MnCo₃ (No. 225) by r2SCAN => formation energy per atom -0.10 eV per atom
Co₂Ni₃ (No. 139) by PBEsol => incompressibility 236 GPa
Ho₃ScO₆ (No. 148) by DD-RSH-CAM (remark: 4f levels left out) => calculated band gap Eg 7.48 eV
In2Ga (I4/mcm) by linear response in r2SCAN => electron-phonon coupling constant λ 1.49
Hf4TaN5 (I4/m), (310) surface by r2SCAN => specific surface energy 1.58 J m⁻²
SrFeIrO₆ (No. 149) by r2SCAN => modulus of rigidity (G) 45 GPa, Young modulus 119 GPa
CaCdZn2S4 (I-42m) by r2SCAN => volume per atom 23.5 Å³/atom
InSb₂Te (No. 164), (0001)-oriented surface by LDA => specific surface energy 0.14 J m⁻²
Sr₂Ga₂TaSbO₁₀ (No. 2), (1 1 0)-oriented surface by r2SCAN => specific surface energy 1.11 J m⁻²
fergusonite terbium tantalate by r2SCAN => modulus of rigidity (G) 78 GPa, Young modulus 202 GPa
Ti₃Zn (No. 221) by r2SCAN => √⟨v_F²⟩ 2.02 10⁵ m/s, Drude plasma frequency for E ∥ a 2.49 eV, b-axis plasma frequency 2.49 eV, ωp,c 2.49 eV
LaNbSi3 (P63/mmc) by anisotropic Eliashberg theory in PBEsol => Tc obtained by solving the anisotropic Eliashberg equations 3.8 K
TaMo₇ (No. 12) by r2SCAN => volume per atom 15.9 Å³/atom
Y₂AuSn (No. 38) by PBEsol => modulus of rigidity (G) 40 GPa, Young modulus 102 GPa
Mg₂Ti₃O₈ (No. 186) by r2SCANh => electronic contribution to the dielectric constant 4.32, wavenumber of the lowest optical phonon at the Γ point -81 cm^-1, highest phonon frequency at Γ with the non-analytical term correction 788 cm^-1
magnesium thiogallate (No. 164) by r2SCAN+rVV10 => κ_lat along the highest-conductivity axis (T = 300 K, r2SCAN+rVV10) 25.2 W/(m·K)
Ca₆HfS₈ (No. 225) by HSE06 => calculated band gap Eg 3.30 eV
BaAl₂Se₄ (No. 66) by r2SCAN+rVV10 => formation energy per atom -1.52 eV per atom
AgZnInTe3 (Cm) by r2SCAN+rVV10 => modulus of rigidity (G) 16 GPa, Young modulus 44 GPa
CuMg₂GaSe₄ (No. 121) by AMSET without the carriers' screening of phonons (r2SCAN's bands fitted to HSE06's, with spin-orbit coupling) => hole mobility at 600 K (AMSET) 7 cm²/(V s), AMSET-calculated p-type power factor maximized over carrier concentration at 600 K 8.3 μW/(cm K²), Seebeck coefficient calculated with AMSET at 600 K and a hole concentration of 10¹⁹ cm⁻³ 469 uV/K, ZT_max (p-type, T = 600 K, κph assumed) 0.39, hole mobility μh at 600 K along the second-highest-mobility axis (AMSET) 7 cm²/(V s), intrinsic hole–polar-phonon scattering rate at 600 K 177.0 per ps
MnTi₂S₆ (No. 164) by r2SCAN => formation energy per atom -1.26 eV per atom
Y₃InO₆ (No. 58), (1 0 0)-oriented surface by r2SCAN => ionization potential (IP) 5.70 eV
CuGeAsSe (Pca21), temperature: 300 by r2SCAN => r2SCAN Boltzmann-transport lattice thermal conductivity κl along the best-conducting direction at 300 K 7.79 W/(m·K), r2SCAN-BTE orientationally averaged lattice thermal conductivity at 300 K in the isotopically pure limit 7.11 W/(m·K), four-phonon contribution to the total scattering rate of heat-carrying phonons at 300 K (r2SCAN) 11.7 %, phonon mean free path at 50% cumulative lattice thermal conductivity at 300 K (BTE, r2SCAN) 165.1 nm, lattice thermal conductivity κa at 300 K from r2SCAN BTE calculations 6.96 W/(m·K), κL along b at 300 K (r2SCAN, phonon BTE) 6.33 W/(m·K)
calcite-type aluminum orthoborate by r2SCAN0 => electronic contribution to the dielectric constant 2.91, wavenumber of the lowest optical phonon at the Γ point 331 cm^-1, highest phonon frequency at Γ with the non-analytical term correction 1497 cm^-1
tritin tetroxide (No. 14) by HSE06 => calculated lowest direct bandgap 2.82 eV, crystallographic density Dx 5.91 g/cm^3, formation energy ΔEcp relative to the most competing phases 14 meV per atom
Zr₃P (No. 86), (1 2 0)-oriented surface by r2SCAN => electron work function 3.50 eV
MgZnSnO4 (Imma) by Boltzmann equation in r2SCAN => wave-like tunneling fraction of the lattice thermal conductivity at 300 K from the Boltzmann transport equation with r2SCAN 1.63 %, lattice thermal conductivity anisotropy ratio κ_max/κ_min at 300 K (BTE, r2SCAN) 1.38, lowest principal lattice thermal conductivity at 300 K from the phonon Boltzmann equation with r2SCAN force constants 17.37 W/(m·K), r2SCAN Boltzmann-equation mean phonon linewidth relative to frequency at 300 K 1.18 %, average κL at 300 K (BTE, r2SCAN) 20.04 W/(m·K), r²SCAN κl,avg at T = 300 K and grain size d = 20 nm 4.72 W/(m·K)
CuSn₂Sb₃ (No. 160), (01-12)-oriented surface by r2SCAN+rVV10 => specific surface energy 0.51 J m⁻²
Ti₆ON (No. 163), (10-10)-oriented surface by r2SCAN => electron work function 3.17 eV
Mg₂HgSe₃ (No. 9) by r2SCAN+rVV10 => crystallographic density Dx 4.99 g/cm^3, formation energy ΔEcp relative to the most competing phases 33 meV per atom, cohesive energy (E_coh) 3.11 eV per atom
L10 MnGa (No. 123) by r2SCAN => lowest intraband plasma frequency over all polarization directions 3.12 eV, ħω_p (largest principal component) 4.57 eV, Drude plasma frequency for E ∥ a 3.12 eV, b-axis plasma frequency 3.12 eV, ωp,c 4.57 eV, √⟨v_F²⟩ 4.72 10⁵ m/s
HfTaPt₆ (No. 194) by G0W0@r2SCAN => inelastic lifetime τ of 2 eV electrons in the G0W0 approximation 9.6 fs, single-shot GW inelastic MFP of excited electrons at 2 eV 2.0 nm, single-shot GW inelastic MFP of excited electrons at 5 eV 0.9 nm, G0W0 quasiparticle lifetime of holes 2 eV below the Fermi level 13.0 fs, hole λ_inel (2 eV, G₀W₀) 4.0 nm